Computed values

Ir₂TiV [No. 63] / r²SCAN / mean Bader basin volume (Ti) 8.4 Å³ / mean Bader basin volume (V) 9.6 Å³ / mean Bader basin volume (Ir) 19.6 Å³
Cs₂CuO₁₂Pu₃ [No. 12] / HSE / calculated band gap 0.10 eV
CmMo₂O₇F [No. 13] / r²SCAN / electrons per atom (filled shells, Cm 6d) 1.0 / band centre from the valence band top (filled shells, Cm 6d) -3.89 eV / electrons per atom (filled shells, Cm 5f) 7.1 / band centre from the valence band top (filled shells, Cm 5f) -0.48 eV / electrons per atom (filled shells, Mo 4d) 3.4 / band centre from the valence band top (filled shells, Mo 4d) -4.59 eV
Cu₂Mg₉Y [No. 141] / r²SCAN / absorption of a small sphere in water (400 to 700 nm) 13 μm²/μm³ / absorption of a small sphere in water (700 to 1350 nm) 2.8 μm²/μm³
BaCuF₅ [No. 12] / HSE / calculated band gap 3.26 eV
InMgRh₂ [No. 225] / r²SCAN / permittivity at 633 nm (ε1) -2.1 / permittivity at 633 nm (ε2) 18
CsKGeTeS2 [C2/m] / r2SCAN+rVV10 / mean electron mass 1.20 electron masses
YMnCo4 [F-43m] / r²SCAN / colour CIELAB (L*) 83 / colour CIELAB (a*) 0.00 / colour CIELAB (b*) 4 / colour CIELAB (C*) 4
AlSr₃ [No. 63] / r²SCAN / net moment 0.06 μB per atom
Br₆LaNa₂Rb [No. 146] / HSE / calculated band gap 5.73 eV
BaMg2Zn3 [Cmcm] / r²SCAN / electrons per atom (filled shells, Ba 5p) 6.0 / band centre from the Fermi level (filled shells, Ba 5p) -14.00 eV / electrons per atom (filled shells, Zn 3d) 10 / band centre from the Fermi level (filled shells, Zn 3d) -7.35 eV
Ag₂Se₄SnSr [No. 23] / HSE / calculated band gap 0.61 eV